{"formula": "MgAl₂O₄ (110) (Fd3̄m)/W (110) (Im3̄m) junction", "xc": "r2SCAN+rVV10", "remark": "an idealized interface; this method failed its lab check", "clamped-ion inverse interface capacitance [m²/F]": -1.1, "extra SiO₂-equivalent thickness with electronic screening only [Å]": -0.4}